Computed values

| Compound | Space group | System | Functional | Remark | Total spin moment per cell [Bohr magnetons] | Maximum spin magnetic moment on a single atom [Bohr magnetons] |
|---|---|---|---|---|---|---|
| CoNiTi2O6 | R3 | neutral Co-on-Ti antisite (site 1 of 2), 40-atom cell | PW91 | not the ground state | 21 | 2.607 |
| magnesia | - | bismuth incorporated on the magnesium sublattice, 12.5% Bi | rSCAN | doubtful | 0.376 | 0.131 |
| In3Ga2AlAs6 | Cm | neutral gallium vacancy (site 2 of 2), 36-atom cell | DFT (PBE) | doubtful | 0.132 | 0.013 |
| Sr2ZrTiO6 | I4/m | nitrogen incorporated on the oxygen sublattice (4-fold site), 16.7% N | DFT (PBEsol) | - | 1 | 0.491 |